First-principles data

Within r2SCAN+rVV10, Ge3P7Se3 (001) (space group No. 4) is found to have a surface energy of 0.2 J/m².

Within DFT (r2SCAN), LaGaGeO5 (121) (space group No. 55) is found to have a surface energy of 1.1 J/m².

Within DFT (r2SCAN), tetragonal WSi2 (001) is found to have a surface energy of 2.7 J/m².

NiSiTeO6 (0001) (space group No. 149) was studied in r2SCAN+U (remark: may be polar), where its surface energy equals 2.2 J/m².

HfTiN2 (10-10) (space group No. 194) was studied in DFT (r2SCAN), where its surface energy equals 2.2 J/m².

Y2W3O12 (021) (space group No. 15) was studied in DFT (r2SCAN), where its surface energy equals 0.6 J/m².

Mg4SiN4 (101) (space group No. 63) was studied in DFT (r2SCAN), where its surface energy equals 1.4 J/m².

Within DFT (r2SCAN), the (01-1) surface of AgAuInGaTe3Se (space group P1) is found to have a surface energy of 0.2 J/m².